Simulation summary

We ran r2SCAN+rVV10 on Al4CrO5(OH)5 (Cmc2_1, No. 36) and found that its total magnetic moment per atom is 0.00 μB/atom.